{"compound": "Zr2CaS3", "space_group": "P-3m1, trigonal", "method": "r2SCAN+rVV10", "magnetic moment [μB per atom]": 0.00}